Calculated properties

formula  system  theory  remark  distance from the sheet's mid-plane [Å]
isolated Zn atom on substrate-free 1H-MoSe2 single layer with a through-thickness Se divacancy, one Se atom missing from each face at the same lateral site  at its adsorption site  r²SCAN+rVV10  this method missed its lab check  1.89